DFT (r2SCAN) gives C3Si2Sn [Cmc2_1] a hole mass (harmonic mean over directions) of 0.595 m_e, a shear modulus (Hill average) of 155.7 GPa, a Young's modulus (Hill average) of 369.3 GPa, a highest zone-centre vibration of the computed cell of 830.6 cm⁻¹ and an energy of mixing from SiC and SnC in the P63mc structure of 23.34 meV/atom.
DFT (r2SCAN) predicts that AlNbO4 [Cmmm] has a hole mass (harmonic mean over directions) of 1.633 m_e.
LAK predicts that HfO9Si3Sr [P-6c2] has a hole mass (harmonic mean over directions) of 2.846 m_e.
DFT (PBE) gives Lu2NbO8Ta [Immm] a hole mass (harmonic mean over directions) of 3.265 m_e.
DFT (PBE) gives AlAsGaSb [Cm] a hole mass (harmonic mean over directions) of 0.092 m_e and an energy of mixing from GaAlSb2 and GaAlAs2 in the Cm structure of 12.96 meV/atom.
DFT (PBEsol) gives AsLi6O8P [Pm] (remark: doubtful) a hole mass (harmonic mean over directions) of 3.462 m_e.
PBE+D3(BJ) gives Ga2In2STe3 [R3m] a hole mass (harmonic mean over directions) of 0.338 m_e, a shear modulus (Hill average) of 16.10 GPa, a Young's modulus (Hill average) of 40.41 GPa, an elastic constant C11 of 62.59 GPa, an elastic constant C12 of 22.01 GPa and an elastic constant C13 of 12.98 GPa.
PBE+D3(BJ) gives Al8As3PSb4 [R3m] a hole mass (harmonic mean over directions) of 0.212 m_e.